Simulation summary

Compound  Symmetry  Case  Functional  Remark  Result  observed
Cu3Au-type TiIr3  -  Ag_Ir, 1 in 24  MACE-MPA-0 (machine-learned potential)  -  substitution energy 1.77 eV  -
MnNi5P  P4/mmm  neutral Mn vacancy, 28-atom cell  hybrid DFT (HSE06)  -  density of states within about 0.4 eV of the Fermi level 0.320 states/eV per atom; spin polarisation near the Fermi level -9.57 %; net spin moment of the cell 18.73 μB; largest spin moment on one atom 4.180 μB  -
Cs2RbGaF6  Fm-3m  neutral Cs-on-Rb antisite, 40-atom cell  DFT-PBEsol  -  calculated widest gap near the Fermi level 6.176 eV; calculated gap between filled and empty levels 6.176 eV  -
Mg3Ni2In2  R-3m, no. 166  neutral Ni_Mg (14-fold site), 28-atom cell  DFT (r2SCAN)  -  density of states within about 0.4 eV of the Fermi level 0.357 states/eV per atom  -
Ti4ZnAl11  P4mm, no. 99  Cd_Al (site 4 of 7), 4.55% Cd  vdW-DF  -  density of states within about 0.4 eV of the Fermi level 0.405 states/eV per atom  -
GeP  R-3m, no. 166  -  optB86b-vdW  doubtful: it includes the strain energy of another functional's geometry  energy of formation 0.03 eV/atom  GeP (C2/m): formation enthalpy = -21 kJ/mol, or -0.11 eV/atom (298.15 K)
MgCo3Al2  P4/mmm, no. 123  (110) face, 6.1 Å film  DFT-PBEsol  -  net moment 0.26 μB/atom  -
K2Cd3SnP4  Cm, no. 8  -  PET-MAD-S 1.6+D3(BJ) (machine-learned potential)  -  bulk modulus 39 GPa  -